1. ZnO, Mo-for-Zn substitution (Mo(Zn)), charge +2, spin 1, about C3v symmetry, nucleus: Zn with 4 O at 1.93 to 2.05 Å, 3.36 Å from the atom with the most spin, mean of 6 alike: DD-PBE0 on HSE06 geometries (remark: the isotropic part lacks core polarization) a_iso(⁶⁷Zn) 1.70 MHz, ⁶⁷Zn dipolar hyperfine coupling T (A∥ = a_iso + 2T) 0.15 MHz
2. wurtzite AlN (P63mc), Zn on Al's site next to a vacancy of Al, charge -1, spin 3/2, about Cs symmetry, nucleus: Zn with 4 N at 1.97 to 2.03 Å, part of the defect, 1.97 Å from the atom with the most spin: PBEsol on HSE06 geometries (remark: the isotropic part lacks core polarization) a_iso(⁶⁷Zn) -5.96 MHz, ⁶⁷Zn dipolar hyperfine coupling T (A∥ = a_iso + 2T) 1.34 MHz
3. zinc-blende GaP (F-43m), Zn on Ga's site next to interstitial H, charge -1, spin 1/2, about Cs symmetry, nucleus: Zn with 4 P at 2.33 to 2.42 Å and 1 H at 2.44 Å, part of the defect, 3.89 Å from the atom with the most spin: PBEsol on HSE06 geometries (remark: this charge is never the stable one; the isotropic part lacks core polarization) a_iso(⁶⁷Zn) 33.2 MHz, ⁶⁷Zn dipolar hyperfine coupling T (A∥ = a_iso + 2T) 1.92 MHz
4. wurtzite GaN (P63mc), Ca on Ga's site next to Zn on Ga's site, charge -1, spin 1/2, about Cs symmetry, nucleus: Zn with 4 N at 2.00 to 2.03 Å, part of the defect, 2.03 Å from the atom with the most spin: r2SCAN on HSE06 geometries (remark: the isotropic part lacks core polarization) a_iso(⁶⁷Zn) -25.3 MHz, ⁶⁷Zn dipolar hyperfine coupling T (A∥ = a_iso + 2T) 3.43 MHz
5. Si, Zn–Na complex (Zn(Si)–Na(i)), charge 0, spin 1/2, about Cs symmetry, nucleus: Zn with 4 Si at 2.29 to 2.71 Å and 1 Na at 2.50 Å, part of the defect, 2.71 Å from the atom with the most spin: PBEsol on HSE06 geometries (remark: probably depends on the cell's size; the isotropic part lacks core polarization) a_iso(⁶⁷Zn) 4.16 MHz, ⁶⁷Zn dipolar hyperfine coupling T (A∥ = a_iso + 2T) 4.82 MHz
6. α-Al2O3, Zn–Cu complex (Zn(Al)–Cu(i)), charge +1, spin 1/2, about C1 symmetry, nucleus: Zn with 6 O at 1.93 to 2.13 Å and 1 Cu at 2.18 Å, part of the defect, 2.18 Å from the atom with the most spin: PBEsol on HSE06 geometries (remark: the isotropic part lacks core polarization) a_iso(⁶⁷Zn) -6.15 MHz, ⁶⁷Zn dipolar hyperfine coupling T (A∥ = a_iso + 2T) 0.28 MHz
7. 3C-SiC, Zn-for-Si substitution (Zn(Si)), 3C polytype, charge -1, spin 1/2, about C3v symmetry, nucleus: Zn with 4 C at 2.01 to 2.19 Å, part of the defect, 2.19 Å from the atom with the most spin: r2SCAN on HSE06 geometries (remark: the isotropic part lacks core polarization) a_iso(⁶⁷Zn) -34.1 MHz, ⁶⁷Zn dipolar hyperfine coupling T (A∥ = a_iso + 2T) 11.3 MHz
8. InGaZnO4 (P2/m), Li on Zn's site next to interstitial F, Ga and Zn ordered in rows, charge +1, spin 3/2, about C1 symmetry, nucleus: Zn with 4 O at 1.94 to 1.98 Å, 4.22 Å from the atom with the most spin: DD-PBE0 on HSE06 geometries (remark: the isotropic part lacks core polarization) a_iso(⁶⁷Zn) -8.31 MHz, ⁶⁷Zn dipolar hyperfine coupling T (A∥ = a_iso + 2T) 0.55 MHz